DFT results

crystal & case & theory & remark & most stable defect charge state with the Fermi energy at the top of the silicon valence band [e] & stable charge q with the Fermi energy at the bottom of the Si conduction band [e] \\
\hline
near-interface Si DB (back bonds to 2 Si + 1 O) in HfO$_2$/SiO$_2$/Si(001) model 2 & 0.6 Å below the upper SiO$_2$/Si(001) interface (interface 1), in the Si & DFT-HSE06 & one site in one model; shallow levels aren't counted & 1 & -1 \\
Si vacancy with added 3 H near the interface of SiO2 on Si(001) (model 3) & d$_{int}$ = 3.4 Å (in Si, from interface #1) & DFT-HSE06 & one site in one model; shallow levels aren't counted & 1 & -1 \\
a Si vacancy near the interface of Si4O5N2 on Si(001) & 5.0 Å into the Si from interface 2, at a site bonded to 4 Si & TASK & one site in one model; shallow levels aren't counted; the defect moves or rebonds away from this site; a nearby site is lower; a lower state of another sort isn't counted & 0.00 & -1 \\